Calculated properties

Crystal  Case  Method  Remark  Total electron-impact ionization cross section at 70 eV [Å²]  Total electron-impact ionization cross section at 100 eV [Å²]  Total electron-impact ionization cross section at 200 eV [Å²]  Total electron-impact ionization cross section at 500 eV [Å²]  Total electron-impact ionization cross section at 1000 eV [Å²]
gaseous LaH(NHMe)2  name: hydridobis(methylamido)lanthanum  binary-encounter-Bethe (BEB) theory on G0W0 levels//ωB97X-D3(BJ)  not checked against measurements  19.2  18.3  14.2  8.17  4.91
gaseous Zn(NH2)2  name: diamidozinc  binary-encounter-Bethe (BEB) theory on G0W0 levels//ωB97X-D3(BJ)  not checked against measurements  8.41  8.52  7.42  4.86  3.12
gaseous CuCl(C2H4)  name: chloro(ethylene)copper  binary-encounter-Bethe (BEB) theory on G0W0 levels//ωB97X-D3(BJ)  not checked against measurements  11.5  11.8  10.2  6.66  4.24
gaseous CH2I  name: iodomethyl radical  binary-encounter-Bethe (BEB) theory on G0W0 levels//ωB97X-D3(BJ)  not checked against measurements  8.31  7.71  5.70  3.17  1.88
gaseous CBr3  name: tribromomethyl radical  binary-encounter-Bethe (BEB) theory on G0W0 levels//ωB97X-D3(BJ)  not checked against measurements  14.5  13.6  10.2  5.73  3.41
gaseous PH2(SH)  name: (sulfanyl)phosphine  binary-encounter-Bethe (BEB) theory on G0W0 levels//ωB97X-D3(BJ)  not checked against measurements  8.89  8.23  6.07  3.36  1.98
gaseous PH2(OtBu)  name: (tert-butoxy)phosphine  binary-encounter-Bethe (BEB) theory on G0W0 levels//ωB97X-D3(BJ)  not checked against measurements  17.4  16.9  13.4  7.79  4.71
gaseous PH2(NMe2)  name: (dimethylamino)phosphine  binary-encounter-Bethe (BEB) theory on G0W0 levels//ωB97X-D3(BJ)  not checked against measurements  12.9  12.4  9.63  5.54  3.33
gaseous PCl4  name: phosphorus tetrachloride  binary-encounter-Bethe (BEB) theory on G0W0 levels//ωB97X-D3(BJ)  not checked against measurements  16.8  16.0  12.3  6.96  4.15
gaseous ZnMeEt  name: ethyl(methyl)zinc  binary-encounter-Bethe (BEB) theory on G0W0 levels//ωB97X-D3(BJ)  not checked against measurements  12.5  12.3  10.2  6.33  3.98
gaseous SnMe3Br  name: bromotrimethyltin  binary-encounter-Bethe (BEB) theory on G0W0 levels//ωB97X-D3(BJ)  not checked against measurements  18.3  17.2  13.0  7.34  4.37
gaseous SCl  name: sulfur monochloride  binary-encounter-Bethe (BEB) theory on G0W0 levels//ωB97X-D3(BJ)  not checked against measurements  7.14  6.73  5.08  2.86  1.70
gaseous GaBrI  name: bromoiodogallium  binary-encounter-Bethe (BEB) theory on G0W0 levels//ωB97X-D3(BJ)  not checked against measurements  12.9  12.0  9.02  5.24  3.21
gaseous Zn(OtBu)  name: (tert-butoxo)zinc  binary-encounter-Bethe (BEB) theory on G0W0 levels//ωB97X-D3(BJ)  not checked against measurements  16.6  16.4  13.6  8.44  5.28
gaseous BCl(NMe2)2  name: chlorobis(dimethylamino)borane  binary-encounter-Bethe (BEB) theory on G0W0 levels//ωB97X-D3(BJ)  not checked against measurements  22.3  21.6  17.0  9.90  5.98
gaseous SiH3(dmp)  name: (3-dimethylaminopropyl)silane  binary-encounter-Bethe (BEB) theory on G0W0 levels//ωB97X-D3(BJ)  not checked against measurements  21.8  21.0  16.3  9.40  5.65
gaseous InH2(SiMe3)  name: dihydrido(trimethylsilyl)indium  binary-encounter-Bethe (BEB) theory on G0W0 levels//ωB97X-D3(BJ)  not checked against measurements  18.8  18.0  14.0  8.19  4.97
gaseous Ru(allyl)Br(CO)3  name: (allyl)bromotricarbonylruthenium  binary-encounter-Bethe (BEB) theory on G0W0 levels//ωB97X-D3(BJ)  not checked against measurements  27.0  26.5  21.4  12.8  7.81
gaseous PtOBr2  name: dibromooxoplatinum  binary-encounter-Bethe (BEB) theory on G0W0 levels//ωB97X-D3(BJ)  not checked against measurements; a ground state's spin is unsure  15.4  14.9  11.8  6.92  4.20
gaseous MoSCl  name: chlorosulfidomolybdenum  binary-encounter-Bethe (BEB) theory on G0W0 levels//ωB97X-D3(BJ)  not checked against measurements  12.9  12.2  9.36  5.35  3.21
gaseous PCl2(NEtMe)  name: dichloro(ethylmethylamino)phosphine  binary-encounter-Bethe (BEB) theory on G0W0 levels//ωB97X-D3(BJ)  not checked against measurements  21.4  20.6  16.0  9.20  5.53
gaseous SiH3(dmae)  name: (2-dimethylaminoethoxy)silane  binary-encounter-Bethe (BEB) theory on G0W0 levels//ωB97X-D3(BJ)  not checked against measurements  19.8  19.3  15.3  8.96  5.43
gaseous SnEt3Cl  name: chlorotriethyltin  binary-encounter-Bethe (BEB) theory on G0W0 levels//ωB97X-D3(BJ)  not checked against measurements  26.2  25.0  19.2  11.0  6.58
gaseous BBr  name: boron monobromide  binary-encounter-Bethe (BEB) theory on G0W0 levels//ωB97X-D3(BJ)  not checked against measurements  6.09  5.68  4.24  2.37  1.41